Simulation summary

- Cd6SSe5 (space group P3m1), +3.38% shear strain between [0001] and [11-20]: PET-OMat-S+D3(BJ) (machine-learned potential) elastic strain energy 1.230 meV per atom, shear stress 0.417 GPa
- tetragonal Sr3HfTi2O9 (space group P4/mmm, tetragonal), at 16 GPa: DFT (PBE) (remark: doubtful) hole effective mass m_h* harmonically averaged over directions 1.247 m_0
- orthorhombic CdTiH3F3 (space group Pmmm, orthorhombic): revPBE density of states within about 0.2 eV of the Fermi energy 0.120 states/eV per atom, spin polarization near the Fermi level 72.16 %, highest spin moment of any atom 0.377 Bohr magnetons
- Ni6Li6Zn2SnGe (space group Fmm2): DFT-LDA E_f -0.21 eV per atom
- Co5Ge2Si3 (space group C2/m), -0.75% biaxial strain in the (001) plane: MACE-MPA-0 (machine-learned potential) mean atomic volume 11.1 A^3/atom
- antiperovskite Ca3SnO (space group Pm-3m, cubic): DFT (PBE) lowest zone-center optical phonon frequency (negative if imaginary) 103.0 cm⁻¹
- SnSiO4 (space group P2), +2.4% biaxial strain in the (010) plane, other dimensions held: MACE-MPA-0 (machine-learned potential) elastic strain energy 4.526 meV per atom, mean biaxial stress (tension positive) 1.803 GPa
- YInAlGaO6 (space group R3), +1% biaxial strain in the (0001) plane: DFT (PBEsol) (remark: doubtful) hole effective mass m_h* harmonically averaged over directions 2.062 m_0
- tetragonal Cs2InBiCl6 (space group P4/mmm, tetragonal), +4.5% shear strain between [110] and [001]: r2SCAN meta-GGA (remark: doubtful) density of states within about 0.2 eV of the Fermi energy 0.163 states/eV per atom
- orthorhombic Ti3MoSi3Ge (space group Pmm2, orthorhombic), +1.6% biaxial strain in the (100) plane: r2SCAN meta-GGA mean atomic volume 15.0 A^3/atom
- hexagonal ordered Ge1.5Si1.5N4 (space group P-6, hexagonal), +1.6% biaxial strain in the (0001) plane, other dimensions held: DFT (PBEsol) elastic strain energy 8.859 meV per atom, mean biaxial stress (tension positive) 7.798 GPa
- orthorhombic MnFePtCo (space group Pmmm, orthorhombic): SevenNet-l3i5 (machine-learned potential) E_f -0.16 eV per atom